crystal & case & functional & remark & result \\
\hline
Pca2₁ HfO$_2$ with 3.12% Y on cation sites and 1.56% H on anion sites & zero stress, one Hf$_{31}$YO$_{63}$H special quasirandom structure (SQS) & DFT (LDA) & - & ⟨ε^S⟩, static relative permittivity 21.0; ε$_{aa}$(0) at fixed strain, a being the long axis 18.8; ε$_{22}$^S (static) 23.0; κ along the polar axis c (static, fixed strain) 21.2 \\
monoclinic (P21/c) ZrO2 with Y on 3.12% of the cation sites and Cl on 1.56% of the anion sites & stress-free, one quasi-random Zr31YO63Cl cell & DFT (LDA) & - & ⟨ε^S⟩, static relative permittivity 19.8; ε$_{min}$^S (static, smallest principal value) 16.3; ε$_2$^S (static, ε$_1$^S ≤ ε$_2$^S ≤ ε$_3$^S, principal values) 20.4; largest principal static ε$_r$ at constant strain 22.6 \\
(Sc_Mg)_2(V_Mg)_1 in rock-salt MgO, 16-f.u. cell & lowest arrangement found, stress-free, space group Fmm2, pseudocubic axes a ≤ b ≤ c, single domain at 0 K and fixed strain & DFT (PBEsol) & the same calculation in r2SCAN+rVV10 missed its lab check; r2SCAN+rVV10 misses the rise in permittivity seen in real (Be,Mg)O films & avg. static dielectric constant κ 12.0; static k-value in the a direction 11.8; zero-frequency dielectric constant for E ∥ b 11.8; static relative permittivity along the c axis 12.5 \\
Pca2₁ Hf$_{0.5}$Zr$_{0.5}$O$_2$ with 6.25% Sc on cation sites and 3.12% H on anion sites & zero stress, one Hf$_{15}$Zr$_{15}$Sc$_2$O$_{62}$H$_2$ special quasirandom structure (SQS) & DFT (PBEsol) & - & ⟨ε^S⟩, static relative permittivity 23.7; ε$_{aa}$(0) at fixed strain, a being the long axis 20.8; ε$_{22}$^S (static) 25.5; κ along the polar axis c (static, fixed strain) 24.9 \\
monoclinic HfO$_2$ (P21/c) alloyed with Si and Ce at 3.12% and 3.12% of the metal sites, respectively & zero stress, one Hf$_{30}$SiCeO$_{64}$ special quasirandom structure (SQS) & DFT (LDA) & - & ⟨ε^S⟩, static relative permittivity 18.2; ε$_{min}$^S (static, smallest principal value) 15.3; ε$_2$^S (static, ε$_1$^S ≤ ε$_2$^S ≤ ε$_3$^S, principal values) 18.4; largest principal static ε$_r$ at constant strain 21.1 \\
t-phase HfO$_2$ (P42/nmc) with 18.8% Pr (cation-site basis) and 4.69% compensating O vacancies (O-site basis) & zero stress, one Hf$_{26}$Pr$_6$O$_{61}$ special quasirandom structure (SQS) & hybrid DFT (HSE06) & the same calculation in r2SCAN+rVV10 missed its lab check; the tetragonal cell is distorted, and is tetragonal only on average; nearer to cubic than to tetragonal & ⟨ε^S⟩, static relative permittivity 27.0; ε$_{min}$^S (static, smallest principal value) 24.1; ε$_2$^S (static, ε$_1$^S ≤ ε$_2$^S ≤ ε$_3$^S, principal values) 25.7; largest principal static ε$_r$ at constant strain 31.2 \\
monoclinic ZrO$_2$, space group P21/c, doped with thulium (6.25% of cation sites) and containing 1.56% compensating oxygen vacancies & zero stress, one Zr$_{30}$Tm$_2$O$_{63}$ special quasirandom structure (SQS) & DFT (PBEsol) & - & ⟨ε^S⟩, static relative permittivity 20.3; ε$_{min}$^S (static, smallest principal value) 16.8; ε$_2$^S (static, ε$_1$^S ≤ ε$_2$^S ≤ ε$_3$^S, principal values) 21.2; largest principal static ε$_r$ at constant strain 22.8 \\
HfO$_2$ (orthorhombic, Pca21, polar) with 1.56% of the anions replaced by Se & Hf$_{32}$O$_{63}$Se supercell, zero stress & r2SCAN+rVV10 & - & ⟨ε^S⟩, static relative permittivity 21.7; ε$_{aa}$(0) at fixed strain, a being the long axis 19.5; ε$_{22}$^S (static) 23.5; κ along the polar axis c (static, fixed strain) 22.2 \\
La- and V-codoped o-HfO$_2$ (Pca2₁), La at 3.12% and V at 3.12% of the cation sublattice & zero stress, one Hf$_{30}$LaVO$_{64}$ special quasirandom structure (SQS) & r2SCAN+rVV10 & - & ⟨ε^S⟩, static relative permittivity 24.4; ε$_{aa}$(0) at fixed strain, a being the long axis 21.5; ε$_{22}$^S (static) 26.3; κ along the polar axis c (static, fixed strain) 25.3 \\
P42/nmc-phase Hf$_{0.5}$Zr$_{0.5}$O$_2$ with 3.12% Sr cation substitution, charge-compensated by vacancies on 1.56% of O sites, plus uncompensated vacancies on another 3.12% of O sites & zero stress, one Zr$_{16}$Hf$_{15}$SrO$_{61}$ special quasirandom structure (SQS) & hybrid DFT (HSE06) & the same calculation in r2SCAN+rVV10 missed its lab check; the tetragonal cell is distorted, and is tetragonal only on average & ⟨ε^S⟩, static relative permittivity 35.6; ε$_{min}$^S (static, smallest principal value) 27.5; ε$_2$^S (static, ε$_1$^S ≤ ε$_2$^S ≤ ε$_3$^S, principal values) 34.5; largest principal static ε$_r$ at constant strain 44.7 \\
germanium-doped tetragonal-phase Hf$_{0.75}$Zr$_{0.25}$O$_2$ (P42/nmc), doping level 3.12% of cation sites & zero stress, one Hf$_{23}$Zr$_8$GeO$_{64}$ special quasirandom structure (SQS) & DFT (LDA) & the same calculation in r2SCAN+rVV10 missed its lab check; functionals disagree widely & ⟨ε^S⟩, static relative permittivity 42.0; ε$_{min}$^S (static, smallest principal value) 20.1; ε$_2$^S (static, ε$_1$^S ≤ ε$_2$^S ≤ ε$_3$^S, principal values) 52.0; largest principal static ε$_r$ at constant strain 54.0 \\
potassium- and Nb-codoped perovskite BaTiO$_3$ (1 K for Ba, 1 Nb for Ti, 8 f.u.) & one SQS cell, no residual stress, Cm, pseudocubic axes a ≤ b ≤ c, single domain, 0 K, strain held fixed & DFT (PBEsol) & the same calculation in r2SCAN+rVV10 missed its lab check; the cell is polar, so this may be a frozen ferroelectric's response & avg. static dielectric constant κ 64.0; static k-value in the a direction 68.2; zero-frequency dielectric constant for E ∥ b 68.2; static relative permittivity along the c axis 55.6 \\
monoclinic (P21/c) HfO2 with Y on 12.5% of the cation sites, Ge on 6.25% of the cation sites and compensating vacancies on 3.12% of the O sites & stress-free, one quasi-random Hf26Y4Ge2O62 cell & DFT (LDA) & - & ⟨ε^S⟩, static relative permittivity 16.9; ε$_{min}$^S (static, smallest principal value) 14.4; ε$_2$^S (static, ε$_1$^S ≤ ε$_2$^S ≤ ε$_3$^S, principal values) 17.5; largest principal static ε$_r$ at constant strain 18.8 \\
coherent periodic TiO$_2$/SnO$_2$ multilayer in the anatase structure with (001)-oriented layers & 2+1 cation planes per period, relaxed, I41/amd, ideal anatase axes a ≤ b, single-domain at 0 K, no strain relaxation under field & DFT (PBEsol) & the same calculation in r2SCAN+rVV10 missed its lab check & avg. static dielectric constant κ 51.4; static dielectric constant along the stacking direction 16.7; static k-value in the a direction 68.7; zero-frequency dielectric constant for E ∥ b 68.7; static relative permittivity along the c axis 16.7 \\
BaTiO$_3$/BaZrO$_3$ superlattice (perovskite structure, (111) orientation) & 1 and 1 cation planes in turn, stress-free, space group Fm-3m, pseudocubic axes a ≤ b ≤ c, single domain at 0 K and fixed strain & r2SCAN+rVV10 with PBEsol's Born charges and ε∞ & this method missed its lab check & avg. static dielectric constant κ 98.7; static dielectric constant along the stacking direction 98.7; static k-value in the a direction 98.7; zero-frequency dielectric constant for E ∥ b 98.7; static relative permittivity along the c axis 98.7 \\
anatase-phase TiO$_2$ in which 1 Y and 1 Sb replace Ti atoms in a cell of 16 formula units & most stable of the configurations tested, unstressed C2 structure, axes as in ideal anatase with a ≤ b, single-domain constant-strain values at 0 K & DFT (LDA) & the same calculation in r2SCAN+rVV10 missed its lab check; the cell is polar, so this may be a frozen ferroelectric's response & avg. static dielectric constant κ 55.9; static k-value in the a direction 71.8; zero-frequency dielectric constant for E ∥ b 71.8; static relative permittivity along the c axis 24.2 \\
monoclinic HfO$_2$ (P21/c) alloyed with Al and Mo at 12.5% and 6.25% of the metal sites, respectively & zero stress, one Hf$_{26}$Al$_4$Mo$_2$O$_{64}$ special quasirandom structure (SQS) & DFT (LDA) & - & ⟨ε^S⟩, static relative permittivity 21.5; ε$_{min}$^S (static, smallest principal value) 15.2; ε$_2$^S (static, ε$_1$^S ≤ ε$_2$^S ≤ ε$_3$^S, principal values) 19.5; largest principal static ε$_r$ at constant strain 29.7 \\
SrZrO$_3$ perovskite with 1 Mg on Zr sites and 1 oxygen vacancy per 8 f.u. & 0 K clamped monodomain response, lowest-energy atomic arrangement found, zero-stress geometry in P1, axes a$_{pc}$ ≤ b$_{pc}$ ≤ c$_{pc}$ & DFT (PBEsol) & the same calculation in r2SCAN+rVV10 missed its lab check; the cell is polar, so this may be a frozen ferroelectric's response & avg. static dielectric constant κ 30.9; static k-value in the a direction 28.7; zero-frequency dielectric constant for E ∥ b 35.2; static relative permittivity along the c axis 28.7 \\
monoclinic HfO$_2$ (P21/c) alloyed with Al and Mo at 6.25% and 3.12% of the metal sites, respectively & zero stress, one Hf$_{29}$Al$_2$MoO$_{64}$ special quasirandom structure (SQS) & r2SCAN+rVV10 & - & ⟨ε^S⟩, static relative permittivity 18.0; ε$_{min}$^S (static, smallest principal value) 14.7; ε$_2$^S (static, ε$_1$^S ≤ ε$_2$^S ≤ ε$_3$^S, principal values) 18.7; largest principal static ε$_r$ at constant strain 20.7 \\
a (001) superlattice of anatase TiO2 and GeO2 & 2 and 1 cation planes in turn, stress-free, space group C2/c, the ideal anatase cell's axes a ≤ b, single domain at 0 K and fixed strain & DFT (LDA) & the same calculation in r2SCAN+rVV10 missed its lab check & avg. static dielectric constant κ 20.4; static dielectric constant along the stacking direction 15.0; static k-value in the a direction 23.1; zero-frequency dielectric constant for E ∥ b 23.1; static relative permittivity along the c axis 15.1 \\
anion-doped polar o-Hf$_{0.5}$Zr$_{0.5}$O$_2$ with 3.12% of the anion sites occupied by C and 3.12% of the O sites vacant as charge compensation & zero stress, one Hf$_{16}$Zr$_{16}$C$_2$O$_{60}$ special quasirandom structure (SQS) & DFT (r2SCAN) & - & ⟨ε^S⟩, static relative permittivity 25.0; ε$_{aa}$(0) at fixed strain, a being the long axis 21.5; ε$_{22}$^S (static) 26.4; κ along the polar axis c (static, fixed strain) 27.3 \\
Ruddlesden-Popper Sr5Ti4O13 with 4 Ba for Sr in 2 formula units & lowest arrangement found, stress-free, space group Fmm2, the ideal Ruddlesden-Popper cell's axes a ≤ b, single domain at 0 K and fixed strain & r2SCAN+rVV10 with PBEsol's Born charges and ε∞ & this method missed its lab check; functionals disagree on how polar it is; the cell is polar, so this may be a frozen ferroelectric's response & avg. static dielectric constant κ 164; static k-value in the a direction 218; zero-frequency dielectric constant for E ∥ b 218; static relative permittivity along the c axis 57.3 \\
rutile TiO2 with 1 Zn for Ti and 2 interstitial H in 16 formula units & lowest arrangement found, stress-free, space group P-1, the ideal rutile cell's axes a ≤ b, single domain at 0 K and fixed strain & r2SCAN+rVV10 with PBEsol's Born charges and ε∞ & this method missed its lab check; the rutile cell can't hold a distortion that may lower it; functionals disagree over twofold along one direction; functionals disagree on whether it's polar; undoped rutile TiO2 comes out much too soft & avg. static dielectric constant κ 207; static k-value in the a direction 117; zero-frequency dielectric constant for E ∥ b 146; static relative permittivity along the c axis 359 \\
monoclinic (P21/c) HfO2 with La on 12.5% of the cation sites and compensating vacancies on 3.12% of the O sites, with the dopants filling adjacent cation planes in turn, normal to the polar phase's c axis & stress-free, Hf28La4O62 cell & r2SCAN+rVV10 & - & ⟨ε^S⟩, static relative permittivity 19.4; ε$_{min}$^S (static, smallest principal value) 16.7; ε$_2$^S (static, ε$_1$^S ≤ ε$_2$^S ≤ ε$_3$^S, principal values) 20.2; largest principal static ε$_r$ at constant strain 21.2 \\
monoclinic (P21/c) ZrO2 with Y on 6.25% of the cation sites and H on 3.12% of the anion sites & stress-free, one quasi-random Zr30Y2O62H2 cell & DFT (PBEsol) & - & ⟨ε^S⟩, static relative permittivity 19.9; ε$_{min}$^S (static, smallest principal value) 16.6; ε$_2$^S (static, ε$_1$^S ≤ ε$_2$^S ≤ ε$_3$^S, principal values) 20.8; largest principal static ε$_r$ at constant strain 22.4 \\
Pca21-phase Hf$_{0.5}$Zr$_{0.5}$O$_2$ doped with 3.12% Al and 3.12% Gd (cation-site basis) and containing 1.56% compensating O vacancies (O-site basis) & zero stress, one Hf$_{15}$Zr$_{15}$AlGdO$_{63}$ special quasirandom structure (SQS) & r2SCAN+rVV10 & - & ⟨ε^S⟩, static relative permittivity 23.2; ε$_{aa}$(0) at fixed strain, a being the long axis 19.4; ε$_{22}$^S (static) 24.7; κ along the polar axis c (static, fixed strain) 25.4 \\
Na/Ta co-doped BaTiO$_3$ perovskite (4 Na replacing Ba and 4 Ta replacing Ti per 8 f.u.) & one SQS realization, stress-free, space group Cc, pseudocubic lattice axes a ≤ b ≤ c, monodomain at 0 K, mechanically clamped & r2SCAN+rVV10 with PBEsol's Born charges and ε∞ & this method missed its lab check; a very soft mode makes the permittivity uncertain along one axis; the cell is polar, so this may be a frozen ferroelectric's response; its force constants are noisier than usual & avg. static dielectric constant κ 166; static k-value in the a direction 102; zero-frequency dielectric constant for E ∥ b 198; static relative permittivity along the c axis 198 \\
tetragonal P42/nmc HfO$_2$ with Sr and Nb substituting 3.12% and 6.25% of the cations, respectively & zero stress, one Hf$_{29}$Nb$_2$SrO$_{64}$ special quasirandom structure (SQS) & hybrid DFT (HSE06) & the same calculation in r2SCAN+rVV10 missed its lab check; the tetragonal cell is distorted, and is tetragonal only on average & ⟨ε^S⟩, static relative permittivity 29.0; ε$_{min}$^S (static, smallest principal value) 22.0; ε$_2$^S (static, ε$_1$^S ≤ ε$_2$^S ≤ ε$_3$^S, principal values) 30.8; largest principal static ε$_r$ at constant strain 34.1 \\
(Nd, F) co-doped anatase TiO$_2$ (1 Nd_Ti + 1 F_O in 16 f.u.) & most stable of the configurations tested, unstressed P1 structure, axes as in ideal anatase with a ≤ b, single-domain constant-strain values at 0 K & DFT (PBEsol) & the same calculation in r2SCAN+rVV10 missed its lab check; the cell is polar, so this may be a frozen ferroelectric's response & avg. static dielectric constant κ 50.1; static k-value in the a direction 52.6; zero-frequency dielectric constant for E ∥ b 66.9; static relative permittivity along the c axis 30.7 \\